DFT results

compound	space group	system	functional	result
IrPdGe	P4/nmm	(100) surface, 7.7 Å film	PBEsol	mean distance to the nearest neighbour 2.468 Å; distance between the film's outermost nuclei 5.944 Å; shortest distance between two atoms 2.442 Å
rhombohedral AsBiSe2Te	R3m	nanosheet, 2 layers	PBE+D3(BJ)	mean distance to the nearest neighbour 2.803 Å; height between the outermost atoms 16.52 Å; mean spacing of the layers 9.482 Å
rhombohedral SSeZn2	R3m	(11-20) slab, 5.8 Å film	PBEsol	mean distance to the nearest neighbour 2.302 Å; distance between the film's outermost nuclei 4.320 Å; shortest distance between two atoms 2.248 Å
trigonal CGe5Si2	P3m1	(11-20) slab, 9.4 Å film	PBEsol	mean distance to the nearest neighbour 2.237 Å; distance between the film's outermost nuclei 8.719 Å; shortest distance between two atoms 1.837 Å
C54 TiSi2	Fddd	(010) surface, 12.3 Å film	PBEsol	mean distance to the nearest neighbour 2.509 Å; distance between the film's outermost nuclei 11.29 Å; shortest distance between two atoms 2.482 Å
tetragonal LiNiP	P4/nmm	(100) slab, 9.3 Å film	PBE	mean distance to the nearest neighbour 2.335 Å; distance between the film's outermost nuclei 7.675 Å; shortest distance between two atoms 2.141 Å
orthorhombic CuLi2O2	Immm	(010) slab, 5.5 Å film	PBEsol	mean distance to the nearest neighbour 1.904 Å; distance between the film's outermost nuclei 3.812 Å; shortest distance between two atoms 1.874 Å
orthorhombic Al7Cu	Cmmm	(010) slab, 5.8 Å film	PBE	mean distance to the nearest neighbour 2.675 Å; distance between the film's outermost nuclei 5.484 Å; shortest distance between two atoms 2.636 Å
hexagonal GeNi2	P6_3/mmc	(10-10) slab, 3.4 Å film	PBEsol	mean distance to the nearest neighbour 2.329 Å; distance between the film's outermost nuclei 2.297 Å; shortest distance between two atoms 2.241 Å
monoclinic Ge2SSe	P2_1/m	nanosheet, 3 layers	rev-vdW-DF2	mean distance to the nearest neighbour 2.486 Å; height between the outermost atoms 13.38 Å; mean spacing of the layers 5.375 Å
orthorhombic MoSeTe	Pmn2_1	nanosheet, 2 layers	PBE+D3(BJ)	mean distance to the nearest neighbour 2.605 Å; height between the outermost atoms 10.38 Å; mean spacing of the layers 6.464 Å
HfNbO4	I41/a	(001) surface, 5.2 Å film	PBE	mean distance to the nearest neighbour 1.957 Å; distance between the film's outermost nuclei 4.408 Å; shortest distance between two atoms 1.937 Å